First-principles data

Compound  System  Method  Result
first intermediate in the aqueous cleavage of the Si-O bond of Si(OH)2-O in the ring Si(OH)2O(SiH2O)4 (a cluster model of SiO2) by HF with H3PO4  3 further explicit waters, etchant at 1 mol/L, its parts already together, associative path; at this point: adduct  ωB97M-V/SMD//B3LYP-D4  Si-O Wiberg bond order (bond to the leaving group) 0.48; intrinsic atomic orbital charge on the central Si 1.92 e; intrinsic atomic orbital charge on the leaving O -0.98 e; Si-F Wiberg bond order (new bond) 0.51
first transition state in the aqueous cleavage of the Si-O bond of Si(CF3)(OH)2-OSiH3 (a cluster model of a low-k film or a silane's monolayer) by acid hydrolysis with H3O⁺  3 further explicit waters, etchant at 1 mol/L, associative path; at this point: Si-O forms  ωB97M-V/SMD//B3LYP-D4  Si-O Wiberg bond order (bond to the leaving group) 0.73; intrinsic atomic orbital charge on the central Si 1.77 e; intrinsic atomic orbital charge on the leaving O -1.01 e; Si-O Wiberg bond order (forming bond) 0.20
intermediate in the aqueous cleavage of the Si-O bond of Si-OH at a bridgehead of the cage Si(OSiH2O)3SiH (a cluster model of SiO2) by acid hydrolysis with H3O⁺  3 further explicit waters, etchant at 1 mol/L, associative path; at this point: adduct  ωB97M-V/SMD//B3LYP-D4  Si-O Wiberg bond order (bond to the leaving group) 0.36; intrinsic atomic orbital charge on the central Si 1.90 e; intrinsic atomic orbital charge on the leaving O -0.69 e
first intermediate in the aqueous cleavage of the Si-O bond of Si-OH at a corner of the cage Si4O6, whose other corners bear H (a cluster model of SiO2) by acid hydrolysis with H3O⁺  3 further explicit waters, etchant at 1 mol/L, associative path; at this point: adduct  ωB97M-V/SMD//B3LYP-D4  Si-O Wiberg bond order (bond to the leaving group) 0.78; intrinsic atomic orbital charge on the central Si 1.88 e; intrinsic atomic orbital charge on the leaving O -0.89 e
second intermediate formed when H₃PO₄ with H₃O⁺ cleaves the Si-O bond of Si(OSiH₃)(OH)₂-OH (cluster model of SiO₂) in water  3 further explicit waters, etchant at 1 mol/L, its parts already together, associative path; at this point: adduct  ωB97M-V/SMD//B3LYP-D4  Si-O Wiberg bond order (bond to the leaving group) 0.41; intrinsic atomic orbital charge on the central Si 1.89 e; intrinsic atomic orbital charge on the leaving O -0.70 e
first transition state in the aqueous cleavage of the Si-O bond of Si(GeH3)3-OH (a cluster model of SiGe) by OH⁻  3 further explicit waters, etchant at 1 mol/L, associative path; at this point: Si-O forms and H transfer  ωB97M-V/SMD//B3LYP-D4  Si-O Wiberg bond order (bond to the leaving group) 0.69; intrinsic atomic orbital charge on the central Si 0.63 e; intrinsic atomic orbital charge on the leaving O -0.92 e; Si-O Wiberg bond order (forming bond) 0.07
third transition structure of acid hydrolysis by H₃O⁺ of the Si-O bond of Si(OSiH₃)₂F-OSiH₃ (SiO₂ cluster model) in water  3 further explicit waters, etchant at 1 mol/L, associative path; at this point: Si-O breaks  ωB97M-V/SMD//B3LYP-D4  Si-O Wiberg bond order (bond to the leaving group) 0.19; intrinsic atomic orbital charge on the central Si 1.97 e; intrinsic atomic orbital charge on the leaving O -0.86 e
first intermediate in the aqueous cleavage of the Si-O bond of Si(OH)3-OH by water (helped by H2PO4⁻)  3 further explicit waters, etchant at 1 mol/L, associative path; at this point: adduct  ωB97M-V/SMD//B3LYP-D4  Si-O Wiberg bond order (bond to the leaving group) 0.70; intrinsic atomic orbital charge on the central Si 1.86 e; intrinsic atomic orbital charge on the leaving O -0.92 e